DFT results

HISS gives Ti on Hf's site next to interstitial H in monoclinic HfO2 [P21/c] (net spin 0 μB at charge +1 and 1 μB at charge 0, in a metastable form at charge +1) (remark: the host also self-traps holes; such values missed their lab check) a free-to-bound emission linewidth at 0 K (hole capture in charge state 0) of 0.58 eV.
HISS gives B on Si's site next to Mg on Si's site in 4H-SiC [P63mc] (on the quasi-cubic site of Si and the quasi-cubic site of Si, net spin 3 μB at charge 0 and 2 μB at charge -1, in a metastable form at charge -1) (remark: the spin is unsure; such values missed their lab check) a free-to-bound emission linewidth at 0 K (hole capture in charge state -1) of 0.38 eV.